Computed values

SevenNet-0 (machine-learned potential) gives the S_As defect (site 2 of 3) in ordered AlP0.25As0.75 [P3m1] (substitution level 1/12) a substitutional energy of -0.49 eV.
HSE predicts that Li substituting for Ag in SrPtAgGa2 [Cmme] (1 in 6) (remark: doubtful: it includes the strain energy of another functional's geometry) has a substitutional energy of 0.03 eV.
HSE06+D3(BJ) gives a two-dimensional crystal of PoSbBr [P3m1] (thickness 1 layer) (remark: doubtful) an ionization energy of 6.74 eV.
PBEsol+DMFT predicts that Li substituting for Pt in L10 CoPt [P4/mmm] (1 in 16) has a largest long-lived d-shell local moment in the paramagnetic state of 1.450 μ_B and a max. instantaneous d moment of 1.855 μ_B.
HSE gives the (10-11) surface of W7Cr6 [R-3m] (4.1 Å film) (remark: doubtful) a workfunction of 4.50 eV.
rVV10 predicts that P2Te3 [C2/m] has a unit cell dimension a of 6.955 angstrom, a b-axis length of 4.017 angstrom, a cell parameter along the c axis of 9.993 angstrom, a density of 5.437 g/cm3, a nearest-neighbor distance averaged over all atoms of 2.823 angstrom and an average bond length from P to its 6 closest atoms of 2.867 angstrom.
rVV10 gives Fe substituting for Cu in CuAs2Se [P3m1] (1 in 9) an average DOS within approximately ±0.4 eV of the Fermi level of 0.481 states/eV per atom, a spin polarization around the Fermi energy of 2.27 %, a total spin magnetic moment of the cell of 2.984 μ_B and a largest local magnetic moment (spin contribution) of 2.659 μ_B.
GGA-PBEsol predicts that YRu4Sn6 [I-42m] has a formation energy of -0.35 eV per atom.
GGA-PBEsol predicts that TaSnSe2 [P6_3/mmc] (remark: doubtful) has an average DOS within approximately ±0.4 eV of the Fermi level of 0.382 states/eV per atom.
HSE12s predicts that a thin film exposing the (100) face of BaPtGa3 (~11 Å thick, outermost Ga replaced by Al) has an average DOS within approximately ±0.2 eV of the Fermi level of 0.540 states/eV per atom.
GGA-PBEsol gives BaMgPtGe2 [I-4m2] (remark: without LO-TO splitting) an ω_max(Γ) of 277 cm-1.
r2SCAN+D3(BJ)-ATM predicts that the V_Cu^{0} defect (next to 6 Al and 6 Cu) in Pt2Cu3Al2 [R3m] (periodic cell with 28 atoms) has an average DOS within approximately ±0.4 eV of the Fermi level of 0.416 states/eV per atom.